Computed values

Compound; Space group; Case; Functional; Remark; Result
wurtzite GaN; No. 186; In-for-Ga substitution paired with a missing N atom, energetically preferred configuration in each charge state; r2SCAN meta-GGA; not checked against measurements; "lowest principal value of the elastic dipole (positive if it expands the crystal) (charge +1, Fermi level at the valence band top) 3.1 eV; middle principal value of the elastic dipole (positive if it expands the crystal) (charge +1, Fermi level at the valence band top) 6.7 eV; highest principal value of the elastic dipole (positive if it expands the crystal) (charge +1, Fermi level at the valence band top) 7.9 eV"
4H-SiC; -; Mg-for-Si substitution paired with a Ti-for-Si substitution, energetically preferred configuration in each charge state; HSE06 hybrid DFT; "the spin is unsure; not checked against measurements"; "lowest principal value of the elastic dipole (positive if it expands the crystal) (charge 0) 15.8 eV; middle principal value of the elastic dipole (positive if it expands the crystal) (charge 0) 18.7 eV; highest principal value of the elastic dipole (positive if it expands the crystal) (charge 0) 21.3 eV"
m-HfO₂; -; In-for-Hf substitution paired with a missing O atom, energetically preferred configuration in each charge state; DD-r²SCAN; not checked against measurements; "lowest principal value of the elastic dipole (positive if it expands the crystal) (charge -1, Fermi level at the valence band top) -0.3 eV; middle principal value of the elastic dipole (positive if it expands the crystal) (charge -1, Fermi level at the valence band top) 1.3 eV; highest principal value of the elastic dipole (positive if it expands the crystal) (charge -1, Fermi level at the valence band top) 2.9 eV"